Relaxed structures from a DFT study of these cases:
- a 2-atom Nb cluster on bare Ge(100), with buckled dimers (p(2×2))
- a single Nb adatom on bare Ge(100), with buckled dimers (p(2×2))
- a 3-atom Nb cluster on bare Ge(100), with buckled dimers (p(2×2))
- a 4-atom Nb cluster on bare Ge(100), with buckled dimers (p(2×2))
- a 5-atom Nb cluster on bare Ge(100), with buckled dimers (p(2×2))
- a 6-atom Nb cluster on bare Ge(100), with buckled dimers (p(2×2))

They can include metastable forms and reference structures, such as a clean host or a free molecule. Learned potentials proposed many of the starting structures, and made any amorphous part.

A slab (Ge56H16Nb6), relaxed in r2SCAN+rVV10 with the first 32 atoms held:
78
Lattice="11.3135 0 0 0 11.3135 0 0 0 28.2" pbc="T T F"
H 3.683 0.842 2.007
H 9.322 0.855 2
H 4.815 1.974 2.007
H 10.459 1.992 2
H 0.855 3.665 2
H 6.499 3.683 2.007
H 1.992 4.802 2
H 7.63 4.815 2.007
H 3.665 6.512 2
H 9.34 6.499 2.007
H 4.802 7.648 2
H 10.472 7.63 2.007
H 0.842 9.34 2.007
H 6.512 9.322 2
H 1.974 10.472 2.007
H 7.648 10.459 2
Ge 2.828 0 2.938
Ge 8.485 0 2.938
Ge 0 2.828 2.938
Ge 5.657 2.828 2.938
Ge 2.828 5.657 2.938
Ge 8.485 5.657 2.938
Ge 0 8.485 2.938
Ge 5.657 8.485 2.938
Ge 1.414 1.414 4.352
Ge 7.071 1.414 4.352
Ge 4.243 4.242 4.352
Ge 9.899 4.242 4.352
Ge 1.414 7.071 4.352
Ge 7.071 7.071 4.352
Ge 4.243 9.899 4.352
Ge 9.899 9.899 4.352
Ge 8.488 2.833 5.742
Ge 2.864 8.451 5.745
Ge 0.016 11.303 5.743
Ge 5.627 0.035 5.755
Ge 2.788 2.866 5.788
Ge 0.031 5.621 5.784
Ge 5.638 5.671 5.77
Ge 8.491 8.47 5.764
Ge 4.2 1.435 7.149
Ge 7.056 4.228 7.118
Ge 9.896 7.021 7.136
Ge 1.471 9.899 7.084
Ge 6.985 9.852 7.148
Ge 9.999 1.507 7.152
Ge 1.44 4.276 7.338
Ge 4.178 7.009 7.254
Ge 8.483 0.058 8.381
Ge 0.194 8.327 8.405
Ge 5.509 2.978 8.515
Ge 8.497 5.568 8.525
Ge 2.812 11.312 8.525
Ge 5.557 8.495 8.654
Ge 0.017 2.824 8.804
Ge 2.844 5.664 8.908
Ge 10.19 9.86 9.716
Ge 6.873 1.589 9.924
Ge 6.989 6.929 9.936
Ge 1.579 1.381 10.132
Ge 4.057 9.892 10.071
Ge 9.802 4.28 10.181
Ge 1.376 7.181 10.24
Ge 4.33 4.185 10.298
Nb 7.42 10.221 10.581
Nb 9.338 0.894 10.797
Ge 9.226 7.784 10.783
Ge 5.037 0.418 11.421
Ge 0.567 10.85 11.501
Ge 7.973 3.277 11.619
Ge 10.903 6.034 11.678
Ge 3.231 2.372 11.801
Ge 6.184 5.305 11.765
Ge 2.433 8.931 11.79
Nb 9.495 9.996 12.319
Nb 7.387 0.743 12.451
Nb 7.154 7.939 12.498
Nb 9.209 7.562 13.365

A slab (Ge56H16Nb6), relaxed in r2SCAN+rVV10 with the first 32 atoms held:
78
Lattice="11.3135 0 0 0 11.3135 0 0 0 28.2" pbc="T T F"
H 3.683 0.842 2.007
H 9.322 0.855 2
H 4.815 1.974 2.007
H 10.459 1.992 2
H 0.855 3.665 2
H 6.499 3.683 2.007
H 1.992 4.802 2
H 7.63 4.815 2.007
H 3.665 6.512 2
H 9.34 6.499 2.007
H 4.802 7.648 2
H 10.472 7.63 2.007
H 0.842 9.34 2.007
H 6.512 9.322 2
H 1.974 10.472 2.007
H 7.648 10.459 2
Ge 2.828 0 2.938
Ge 8.485 0 2.938
Ge 0 2.828 2.938
Ge 5.657 2.828 2.938
Ge 2.828 5.657 2.938
Ge 8.485 5.657 2.938
Ge 0 8.485 2.938
Ge 5.657 8.485 2.938
Ge 1.414 1.414 4.352
Ge 7.071 1.414 4.352
Ge 4.243 4.242 4.352
Ge 9.899 4.242 4.352
Ge 1.414 7.071 4.352
Ge 7.071 7.071 4.352
Ge 4.243 9.899 4.352
Ge 9.899 9.899 4.352
Ge 5.704 5.606 5.747
Ge 11.298 5.671 5.742
Ge 11.272 0.046 5.769
Ge 2.833 2.814 5.753
Ge 8.528 2.791 5.782
Ge 2.825 8.49 5.759
Ge 8.468 8.503 5.771
Ge 5.662 11.307 5.765
Ge 4.248 1.409 7.149
Ge 1.315 4.163 7.143
Ge 4.331 7.09 7.127
Ge 9.892 7.077 7.135
Ge 1.391 9.938 7.095
Ge 7.138 4.228 7.152
Ge 7.112 9.967 7.242
Ge 9.87 1.393 7.329
Ge 2.875 5.565 8.385
Ge 2.774 0.029 8.502
Ge 5.809 2.702 8.505
Ge 8.525 5.663 8.549
Ge 11.173 8.656 8.469
Ge 5.725 8.472 8.634
Ge 11.301 2.856 8.779
Ge 8.444 0.002 8.868
Ge 4.429 4.137 9.866
Ge 1.407 7.467 9.862
Ge 4.086 9.877 9.943
Ge 1.457 1.347 10.106
Ge 7.281 7.126 10.074
Ge 9.806 4.328 10.166
Ge 9.917 9.839 10.197
Ge 7.001 1.486 10.266
Nb 3.976 6.984 10.419
Nb 1.913 4.895 10.756
Ge 6.3 5.243 11.385
Ge 3.334 2.308 11.475
Ge 10.851 6.224 11.5
Ge 5.159 0.313 11.618
Ge 1.84 9.48 11.653
Ge 0.107 11.238 11.687
Ge 8.102 3.287 11.789
Ge 8.905 8.082 11.78
Nb 3.967 4.726 12.428
Nb 1.992 6.924 12.382
Nb 4.269 9.109 12.42
Nb 4.734 6.97 13.229

A slab (Ge56H16Nb6), relaxed in r2SCAN+rVV10 with the first 32 atoms held:
78
Lattice="11.3135 0 0 0 11.3135 0 0 0 28.2" pbc="T T F"
H 3.683 0.842 2.007
H 9.322 0.855 2
H 4.815 1.974 2.007
H 10.459 1.992 2
H 0.855 3.665 2
H 6.499 3.683 2.007
H 1.992 4.802 2
H 7.63 4.815 2.007
H 3.665 6.512 2
H 9.34 6.499 2.007
H 4.802 7.648 2
H 10.472 7.63 2.007
H 0.842 9.34 2.007
H 6.512 9.322 2
H 1.974 10.472 2.007
H 7.648 10.459 2
Ge 2.828 0 2.938
Ge 8.485 0 2.938
Ge 0 2.828 2.938
Ge 5.657 2.828 2.938
Ge 2.828 5.657 2.938
Ge 8.485 5.657 2.938
Ge 0 8.485 2.938
Ge 5.657 8.485 2.938
Ge 1.414 1.414 4.352
Ge 7.071 1.414 4.352
Ge 4.243 4.242 4.352
Ge 9.899 4.242 4.352
Ge 1.414 7.071 4.352
Ge 7.071 7.071 4.352
Ge 4.243 9.899 4.352
Ge 9.899 9.899 4.352
Ge 5.69 5.622 5.739
Ge 2.798 8.514 5.739
Ge 11.282 0.04 5.782
Ge 2.829 2.812 5.759
Ge 8.528 2.794 5.782
Ge 11.294 5.661 5.759
Ge 8.467 8.513 5.773
Ge 5.682 11.299 5.773
Ge 4.259 1.404 7.144
Ge 7.098 4.214 7.134
Ge 4.254 7.079 7.077
Ge 9.886 7.09 7.144
Ge 1.389 9.923 7.134
Ge 1.275 4.106 7.169
Ge 9.889 1.401 7.316
Ge 7.154 9.985 7.268
Ge 2.77 5.598 8.361
Ge 2.777 0.05 8.508
Ge 5.77 2.721 8.524
Ge 8.536 5.605 8.508
Ge 5.658 8.485 8.528
Ge 11.206 8.598 8.524
Ge 8.52 0.035 8.877
Ge 11.292 2.807 8.856
Ge 4.43 4.154 9.943
Ge 7.06 6.951 9.91
Ge 1.325 7.257 9.944
Ge 4.123 9.887 9.91
Ge 1.506 1.28 10.212
Ge 7.06 1.538 10.225
Ge 9.765 4.334 10.212
Ge 10.023 9.889 10.225
Nb 3.982 6.81 10.319
Nb 1.827 4.655 10.733
Ge 5.353 0.178 11.501
Ge 8.664 8.181 11.502
Ge 3.447 2.189 11.591
Ge 6.185 5.332 11.621
Ge 10.674 6.275 11.592
Ge 2.504 9.014 11.621
Nb 6.009 8.838 11.709
Ge 8.053 3.353 11.822
Ge 0.524 10.881 11.823
Nb 3.723 4.672 12.46
Nb 1.845 6.551 12.46
Nb 4.531 7.36 12.841

A slab (Ge56H16Nb6), relaxed in r2SCAN+rVV10 with the first 32 atoms held:
78
Lattice="11.3135 0 0 0 11.3135 0 0 0 28.2" pbc="T T F"
H 3.683 0.842 2.007
H 9.322 0.855 2
H 4.815 1.974 2.007
H 10.459 1.992 2
H 0.855 3.665 2
H 6.499 3.683 2.007
H 1.992 4.802 2
H 7.63 4.815 2.007
H 3.665 6.512 2
H 9.34 6.499 2.007
H 4.802 7.648 2
H 10.472 7.63 2.007
H 0.842 9.34 2.007
H 6.512 9.322 2
H 1.974 10.472 2.007
H 7.648 10.459 2
Ge 2.828 0 2.938
Ge 8.485 0 2.938
Ge 0 2.828 2.938
Ge 5.657 2.828 2.938
Ge 2.828 5.657 2.938
Ge 8.485 5.657 2.938
Ge 0 8.485 2.938
Ge 5.657 8.485 2.938
Ge 1.414 1.414 4.352
Ge 7.071 1.414 4.352
Ge 4.243 4.242 4.352
Ge 9.899 4.242 4.352
Ge 1.414 7.071 4.352
Ge 7.071 7.071 4.352
Ge 4.243 9.899 4.352
Ge 9.899 9.899 4.352
Ge 8.485 2.836 5.738
Ge 2.866 8.45 5.746
Ge 0.02 11.298 5.739
Ge 5.623 0.038 5.753
Ge 2.784 2.87 5.787
Ge 0.033 5.618 5.783
Ge 5.637 5.673 5.771
Ge 8.495 8.468 5.766
Ge 4.194 1.435 7.148
Ge 10.003 1.507 7.135
Ge 7.053 4.227 7.121
Ge 9.896 7.015 7.138
Ge 1.469 9.893 7.087
Ge 6.981 9.851 7.145
Ge 4.177 7.01 7.264
Ge 1.438 4.276 7.35
Ge 8.469 0.082 8.369
Ge 0.186 8.327 8.411
Ge 5.503 2.974 8.514
Ge 8.493 5.567 8.528
Ge 2.811 11.309 8.521
Ge 5.557 8.499 8.667
Ge 0.008 2.819 8.807
Ge 2.84 5.669 8.922
Ge 10.163 9.859 9.701
Ge 6.885 1.58 9.905
Ge 6.973 6.908 9.937
Ge 1.581 1.378 10.132
Ge 4.048 9.893 10.076
Ge 9.8 4.284 10.19
Ge 4.333 4.167 10.311
Ge 1.358 7.193 10.259
Nb 7.408 10.215 10.56
Nb 9.366 0.907 10.768
Ge 9.199 7.782 10.79
Ge 5.04 0.41 11.432
Ge 0.546 10.864 11.494
Ge 7.974 3.268 11.621
Ge 10.876 6.05 11.699
Ge 3.244 2.353 11.8
Ge 6.182 5.275 11.775
Ge 2.404 8.957 11.796
Nb 9.473 10.011 12.297
Nb 7.392 0.744 12.426
Nb 7.113 7.915 12.48
Nb 9.155 7.603 13.373

A slab (Ge56H16Nb6, net moment 2 μB), relaxed in r2SCAN+rVV10 with the first 32 atoms held:
78
Lattice="11.3135 0 0 0 11.3135 0 0 0 28.2" pbc="T T F"
H 3.683 0.842 2.007
H 9.322 0.855 2
H 4.815 1.974 2.007
H 10.459 1.992 2
H 0.855 3.665 2
H 6.499 3.683 2.007
H 1.992 4.802 2
H 7.63 4.815 2.007
H 3.665 6.512 2
H 9.34 6.499 2.007
H 4.802 7.648 2
H 10.472 7.63 2.007
H 0.842 9.34 2.007
H 6.512 9.322 2
H 1.974 10.472 2.007
H 7.648 10.459 2
Ge 2.828 0 2.938
Ge 8.485 0 2.938
Ge 0 2.828 2.938
Ge 5.657 2.828 2.938
Ge 2.828 5.657 2.938
Ge 8.485 5.657 2.938
Ge 0 8.485 2.938
Ge 5.657 8.485 2.938
Ge 1.414 1.414 4.352
Ge 7.071 1.414 4.352
Ge 4.243 4.242 4.352
Ge 9.899 4.242 4.352
Ge 1.414 7.071 4.352
Ge 7.071 7.071 4.352
Ge 4.243 9.899 4.352
Ge 9.899 9.899 4.352
Ge 5.696 5.615 5.729
Ge 2.791 8.52 5.73
Ge 11.28 0.042 5.785
Ge 2.829 2.813 5.757
Ge 8.531 2.791 5.785
Ge 11.295 5.661 5.756
Ge 8.47 8.511 5.77
Ge 5.679 11.302 5.77
Ge 4.245 7.069 7.039
Ge 4.254 1.404 7.146
Ge 7.101 4.214 7.138
Ge 9.886 7.085 7.146
Ge 1.389 9.926 7.138
Ge 1.288 4.12 7.172
Ge 9.89 1.402 7.342
Ge 7.151 9.982 7.259
Ge 2.78 5.609 8.37
Ge 2.783 0.046 8.522
Ge 5.758 2.733 8.521
Ge 8.532 5.61 8.522
Ge 5.644 8.472 8.487
Ge 11.218 8.586 8.521
Ge 8.507 0.022 8.888
Ge 11.301 2.816 8.869
Ge 4.402 4.162 9.937
Ge 7.047 6.981 9.896
Ge 1.332 7.229 9.936
Ge 4.153 9.875 9.897
Ge 1.506 1.265 10.232
Ge 7.037 1.548 10.229
Ge 9.751 4.333 10.232
Ge 10.033 9.865 10.229
Nb 3.998 6.826 10.355
Nb 1.81 4.637 10.752
Ge 5.344 0.189 11.52
Ge 8.675 8.172 11.519
Ge 3.442 2.18 11.611
Ge 6.174 5.352 11.619
Ge 10.665 6.269 11.611
Ge 2.521 9.002 11.617
Nb 6.006 8.832 11.732
Ge 8.023 3.353 11.819
Ge 0.523 10.851 11.819
Nb 3.717 4.666 12.458
Nb 1.838 6.544 12.457
Nb 4.506 7.335 12.896

A slab (Ge56H16Nb6), relaxed in r2SCAN+rVV10 with the first 32 atoms held:
78
Lattice="11.3135 0 0 0 11.3135 0 0 0 28.2" pbc="T T F"
H 3.683 0.842 2.007
H 9.322 0.855 2
H 4.815 1.974 2.007
H 10.459 1.992 2
H 0.855 3.665 2
H 6.499 3.683 2.007
H 1.992 4.802 2
H 7.63 4.815 2.007
H 3.665 6.512 2
H 9.34 6.499 2.007
H 4.802 7.648 2
H 10.472 7.63 2.007
H 0.842 9.34 2.007
H 6.512 9.322 2
H 1.974 10.472 2.007
H 7.648 10.459 2
Ge 2.828 0 2.938
Ge 8.485 0 2.938
Ge 0 2.828 2.938
Ge 5.657 2.828 2.938
Ge 2.828 5.657 2.938
Ge 8.485 5.657 2.938
Ge 0 8.485 2.938
Ge 5.657 8.485 2.938
Ge 1.414 1.414 4.352
Ge 7.071 1.414 4.352
Ge 4.243 4.242 4.352
Ge 9.899 4.242 4.352
Ge 1.414 7.071 4.352
Ge 7.071 7.071 4.352
Ge 4.243 9.899 4.352
Ge 9.899 9.899 4.352
Ge 5.66 11.302 5.734
Ge 11.276 0.044 5.779
Ge 2.811 2.837 5.754
Ge 8.542 2.791 5.766
Ge 5.655 5.644 5.767
Ge 11.3 5.666 5.761
Ge 2.815 8.492 5.762
Ge 8.491 8.492 5.756
Ge 4.213 1.368 7.098
Ge 7.123 4.227 7.1
Ge 1.401 9.937 7.119
Ge 1.332 4.19 7.186
Ge 4.228 7.071 7.196
Ge 9.897 7.091 7.168
Ge 7.155 9.99 7.172
Ge 9.894 1.419 7.329
Ge 5.798 2.661 8.385
Ge 2.757 0.055 8.544
Ge 8.485 5.642 8.548
Ge 5.733 8.536 8.505
Ge 11.276 8.584 8.519
Ge 2.795 5.544 8.597
Ge 0.01 2.856 8.793
Ge 8.497 11.292 8.817
Ge 4.534 4.139 9.752
Ge 4.226 9.989 9.907
Ge 7.081 7.035 10.017
Ge 1.362 7.246 9.993
Ge 1.514 1.42 10.174
Ge 6.988 1.44 10.178
Ge 9.847 4.368 10.152
Ge 10.019 9.886 10.185
Nb 4.281 7.228 10.457
Ge 7.707 3.626 11.145
Nb 2.755 5.158 11.39
Ge 3.421 2.509 11.472
Ge 10.732 6.263 11.536
Ge 5.116 0.497 11.592
Ge 8.879 8.127 11.559
Ge 0.092 0.03 11.72
Nb 5.751 5.332 11.745
Ge 1.885 9.678 11.896
Nb 4.446 9.326 12.37
Nb 1.655 7.26 12.504
Nb 6.411 7.619 12.56
Ge 4.04 6.741 13.224

A slab (Ge56H16Nb6), relaxed in PBEsol with the first 32 atoms held:
78
Lattice="11.3135 0 0 0 11.3135 0 0 0 28.2" pbc="T T F"
H 3.683 0.842 2.007
H 9.322 0.855 2
H 4.815 1.974 2.007
H 10.459 1.992 2
H 0.855 3.665 2
H 6.499 3.683 2.007
H 1.992 4.802 2
H 7.63 4.815 2.007
H 3.665 6.512 2
H 9.34 6.499 2.007
H 4.802 7.648 2
H 10.472 7.63 2.007
H 0.842 9.34 2.007
H 6.512 9.322 2
H 1.974 10.472 2.007
H 7.648 10.459 2
Ge 2.828 0 2.938
Ge 8.485 0 2.938
Ge 0 2.828 2.938
Ge 5.657 2.828 2.938
Ge 2.828 5.657 2.938
Ge 8.485 5.657 2.938
Ge 0 8.485 2.938
Ge 5.657 8.485 2.938
Ge 1.414 1.414 4.352
Ge 7.071 1.414 4.352
Ge 4.243 4.242 4.352
Ge 9.899 4.242 4.352
Ge 1.414 7.071 4.352
Ge 7.071 7.071 4.352
Ge 4.243 9.899 4.352
Ge 9.899 9.899 4.352
Ge 8.483 2.839 5.741
Ge 2.87 8.447 5.749
Ge 0.024 11.294 5.742
Ge 5.619 0.043 5.759
Ge 2.779 2.875 5.795
Ge 0.036 5.616 5.79
Ge 5.639 5.671 5.777
Ge 8.495 8.466 5.775
Ge 10.015 1.517 7.133
Ge 7.055 4.226 7.137
Ge 1.477 9.893 7.096
Ge 4.191 1.442 7.162
Ge 9.894 7.007 7.153
Ge 6.973 9.849 7.151
Ge 4.171 7.001 7.273
Ge 1.439 4.281 7.372
Ge 8.463 0.101 8.355
Ge 0.203 8.308 8.419
Ge 5.491 2.989 8.538
Ge 2.811 11.311 8.542
Ge 8.498 5.558 8.562
Ge 5.545 8.505 8.677
Ge 0 2.817 8.836
Ge 2.847 5.668 8.961
Ge 10.174 9.896 9.654
Ge 6.895 1.573 9.901
Ge 6.946 6.903 9.947
Ge 4.036 9.879 10.098
Ge 1.596 1.397 10.158
Ge 9.793 4.266 10.241
Ge 1.359 7.204 10.297
Ge 4.362 4.182 10.369
Nb 7.401 10.191 10.511
Nb 9.386 0.919 10.736
Ge 9.212 7.783 10.723
Ge 5.057 0.388 11.442
Ge 0.534 10.882 11.493
Ge 7.975 3.227 11.669
Ge 10.863 6.07 11.732
Ge 3.28 2.33 11.833
Ge 6.231 5.287 11.84
Ge 2.373 8.99 11.838
Nb 9.472 10.006 12.24
Nb 7.42 0.692 12.388
Nb 7.134 7.954 12.426
Nb 9.175 7.628 13.311

A slab (Ge56H16Nb6), relaxed in rev-vdW-DF2 with the first 32 atoms held:
78
Lattice="11.3135 0 0 0 11.3135 0 0 0 28.2" pbc="T T F"
H 3.683 0.842 2.007
H 9.322 0.855 2
H 4.815 1.974 2.007
H 10.459 1.992 2
H 0.855 3.665 2
H 6.499 3.683 2.007
H 1.992 4.802 2
H 7.63 4.815 2.007
H 3.665 6.512 2
H 9.34 6.499 2.007
H 4.802 7.648 2
H 10.472 7.63 2.007
H 0.842 9.34 2.007
H 6.512 9.322 2
H 1.974 10.472 2.007
H 7.648 10.459 2
Ge 2.828 0 2.938
Ge 8.485 0 2.938
Ge 0 2.828 2.938
Ge 5.657 2.828 2.938
Ge 2.828 5.657 2.938
Ge 8.485 5.657 2.938
Ge 0 8.485 2.938
Ge 5.657 8.485 2.938
Ge 1.414 1.414 4.352
Ge 7.071 1.414 4.352
Ge 4.243 4.242 4.352
Ge 9.899 4.242 4.352
Ge 1.414 7.071 4.352
Ge 7.071 7.071 4.352
Ge 4.243 9.899 4.352
Ge 9.899 9.899 4.352
Ge 5.621 0.043 5.79
Ge 8.48 2.839 5.772
Ge 2.781 2.873 5.825
Ge 0.03 5.619 5.821
Ge 5.642 5.668 5.809
Ge 2.868 8.449 5.78
Ge 8.499 8.466 5.805
Ge 0.023 11.292 5.772
Ge 4.188 1.433 7.223
Ge 10.002 1.506 7.188
Ge 7.052 4.222 7.205
Ge 9.884 7.003 7.221
Ge 1.473 9.889 7.159
Ge 6.983 9.855 7.209
Ge 4.174 7.002 7.326
Ge 1.434 4.279 7.423
Ge 8.467 0.098 8.482
Ge 0.204 8.3 8.514
Ge 5.481 2.986 8.633
Ge 2.812 11.304 8.637
Ge 8.494 5.548 8.665
Ge 5.562 8.503 8.753
Ge 11.304 2.809 8.906
Ge 2.842 5.671 9.03
Ge 10.191 9.885 9.809
Ge 6.888 1.585 10.05
Ge 6.949 6.908 10.082
Ge 4.062 9.878 10.212
Ge 1.586 1.402 10.265
Ge 9.807 4.256 10.366
Ge 1.369 7.189 10.418
Ge 4.337 4.193 10.479
Nb 7.402 10.195 10.679
Nb 9.389 0.924 10.9
Ge 9.242 7.745 10.907
Ge 5.036 0.395 11.627
Ge 0.558 10.889 11.671
Ge 7.984 3.243 11.855
Ge 10.927 6.001 11.933
Ge 3.218 2.375 11.989
Ge 6.184 5.312 12.009
Ge 2.43 8.958 11.991
Nb 9.487 9.993 12.422
Nb 7.418 0.684 12.57
Nb 7.124 7.994 12.602
Nb 9.159 7.615 13.515

A slab (Ge56H16Nb6), relaxed in PBEsol with the first 32 atoms held:
78
Lattice="11.3135 0 0 0 11.3135 0 0 0 28.2" pbc="T T F"
H 3.683 0.842 2.007
H 9.322 0.855 2
H 4.815 1.974 2.007
H 10.459 1.992 2
H 0.855 3.665 2
H 6.499 3.683 2.007
H 1.992 4.802 2
H 7.63 4.815 2.007
H 3.665 6.512 2
H 9.34 6.499 2.007
H 4.802 7.648 2
H 10.472 7.63 2.007
H 0.842 9.34 2.007
H 6.512 9.322 2
H 1.974 10.472 2.007
H 7.648 10.459 2
Ge 2.828 0 2.938
Ge 8.485 0 2.938
Ge 0 2.828 2.938
Ge 5.657 2.828 2.938
Ge 2.828 5.657 2.938
Ge 8.485 5.657 2.938
Ge 0 8.485 2.938
Ge 5.657 8.485 2.938
Ge 1.414 1.414 4.352
Ge 7.071 1.414 4.352
Ge 4.243 4.242 4.352
Ge 9.899 4.242 4.352
Ge 1.414 7.071 4.352
Ge 7.071 7.071 4.352
Ge 4.243 9.899 4.352
Ge 9.899 9.899 4.352
Ge 5.721 5.578 5.726
Ge 2.76 8.541 5.726
Ge 5.663 0.013 5.771
Ge 11.285 0.039 5.798
Ge 2.823 2.812 5.77
Ge 8.559 2.778 5.783
Ge 11.279 5.676 5.776
Ge 8.475 8.508 5.787
Ge 4.272 7.091 6.954
Ge 7.148 4.198 7.148
Ge 4.246 1.413 7.185
Ge 1.285 4.126 7.183
Ge 9.877 7.092 7.206
Ge 1.377 9.927 7.184
Ge 7.181 10.053 7.238
Ge 9.913 1.409 7.368
Ge 2.819 5.638 8.333
Ge 5.643 8.499 8.36
Ge 5.808 2.722 8.535
Ge 2.777 0.044 8.58
Ge 8.509 5.614 8.599
Ge 11.231 8.576 8.604
Ge 8.515 0.054 8.944
Ge 11.27 2.878 8.937
Ge 4.593 4.393 9.793
Ge 1.386 7.119 9.936
Ge 7.069 7.169 9.857
Ge 4.215 9.857 9.902
Ge 1.509 1.295 10.286
Ge 7.009 1.565 10.339
Ge 9.724 4.381 10.344
Nb 4.126 7.015 10.253
Ge 10.033 9.879 10.306
Nb 2.052 4.415 10.588
Ge 5.331 0.116 11.6
Ge 8.645 8.209 11.592
Ge 10.777 6.238 11.722
Ge 2.612 8.972 11.684
Ge 3.418 2.023 11.776
Ge 6.193 5.796 11.819
Nb 5.852 8.676 11.84
Ge 7.865 3.5 11.898
Ge 0.59 10.818 11.854
Nb 3.926 4.486 12.287
Nb 2.088 6.363 12.342
Nb 4.355 7.353 13.101

A slab (Ge56H16Nb6), relaxed in rev-vdW-DF2 with the first 32 atoms held:
78
Lattice="11.3135 0 0 0 11.3135 0 0 0 28.2" pbc="T T F"
H 3.683 0.842 2.007
H 9.322 0.855 2
H 4.815 1.974 2.007
H 10.459 1.992 2
H 0.855 3.665 2
H 6.499 3.683 2.007
H 1.992 4.802 2
H 7.63 4.815 2.007
H 3.665 6.512 2
H 9.34 6.499 2.007
H 4.802 7.648 2
H 10.472 7.63 2.007
H 0.842 9.34 2.007
H 6.512 9.322 2
H 1.974 10.472 2.007
H 7.648 10.459 2
Ge 2.828 0 2.938
Ge 8.485 0 2.938
Ge 0 2.828 2.938
Ge 5.657 2.828 2.938
Ge 2.828 5.657 2.938
Ge 8.485 5.657 2.938
Ge 0 8.485 2.938
Ge 5.657 8.485 2.938
Ge 1.414 1.414 4.352
Ge 7.071 1.414 4.352
Ge 4.243 4.242 4.352
Ge 9.899 4.242 4.352
Ge 1.414 7.071 4.352
Ge 7.071 7.071 4.352
Ge 4.243 9.899 4.352
Ge 9.899 9.899 4.352
Ge 5.671 0.002 5.812
Ge 11.284 0.046 5.822
Ge 2.837 2.809 5.806
Ge 8.534 2.795 5.823
Ge 5.717 5.578 5.754
Ge 11.291 5.668 5.806
Ge 2.755 8.54 5.754
Ge 8.483 8.503 5.811
Ge 4.256 7.08 7.006
Ge 1.313 4.144 7.247
Ge 7.124 4.215 7.237
Ge 1.391 9.949 7.235
Ge 4.254 1.401 7.257
Ge 9.882 7.085 7.256
Ge 7.181 10.011 7.304
Ge 9.899 1.411 7.407
Ge 2.832 5.662 8.482
Ge 5.631 8.457 8.457
Ge 2.804 0.025 8.697
Ge 5.779 2.736 8.661
Ge 8.511 5.633 8.698
Ge 11.22 8.609 8.658
Ge 8.519 0.033 9.017
Ge 0.008 2.834 8.976
Ge 7.036 7.132 10.034
Ge 4.31 9.867 10.03
Ge 4.471 4.275 10.062
Ge 1.452 7.309 10.058
Ge 1.519 1.302 10.398
Ge 7.075 1.575 10.426
Ge 9.791 4.348 10.398
Ge 10.06 9.901 10.427
Nb 4.144 6.971 10.472
Nb 1.833 4.677 10.794
Ge 5.415 0.137 11.753
Ge 8.62 8.241 11.755
Ge 3.436 2.194 11.863
Ge 6.23 5.558 11.93
Ge 10.67 6.268 11.868
Ge 2.747 9.063 11.935
Ge 8.065 3.405 12.044
Ge 0.58 10.887 12.045
Nb 5.877 8.709 12.063
Nb 3.712 4.709 12.545
Nb 1.866 6.556 12.543
Nb 4.467 7.29 13.279
